Simulation summary

HSE06 on r2SCAN geometries gives the recoil ejection of H from the surface of SH + H on Ge(100)-(2×1), one each per dimer, SH same-side along the row (H knocked outward at 0° to the surface normal, no atom higher, 1 H-S bond to the substrate, 1.28 nm² supercell at 0 K) (remark: the same calculation in r2SCAN missed its lab check on differences between elements' cohesive energies) an unrelaxed binding energy of H (cost of removal as a neutral atom, all atoms fixed) of 3.77 eV.
r²SCAN predicts that the recoil ejection of HfS from the surface of rearranged form of bare monoclinic HfO2(001), then modified (O replaced by S: 0.9 per nm²) (kick along the outward normal to the group HfS as a whole with ligands that it shared with its neighbours, which has 5 Hf-O and 2 S-Hf bonds to the surface and whose Hf lies 0.88 Å below the highest atom, 1.06 nm² cell at 0 K) (remark: not checked against measurements) has an unrelaxed removal energy of neutral HfS (all atoms fixed) of 23.34 eV.
r2SCAN+rVV10 on r2SCAN geometries gives the recoil ejection of Mo from the surface of single-layer MoS2 in which S has been replaced by Cl at a density of 2.9 per square nanometre (kick along the outward normal to Mo, 4 Mo-S and 2 Mo-Cl bonds to the surface, 1.90 Å below the highest atom, 1.40 nm² cell at 0 K) (remark: not checked against measurements) an unrelaxed binding energy of Mo (cost of removal as a neutral atom, all atoms fixed) of 9.27 eV.
PBEsol on r2SCAN geometries gives the recoil ejection of OSiF3 from the surface of α-cristobalite SiO2(101) with 4.9 F per nm², then modified (O replaced by 2 F: 3.7 per nm²) (kick along the outward normal to the group OSiF3 as a whole, which has 1 O-Si bond to the surface and whose O lies 2.54 Å below the highest atom, 1.63 nm² cell at 0 K) (remark: not checked against measurements) an unrelaxed removal energy of neutral OSiF3 (all atoms fixed) of 6.48 eV.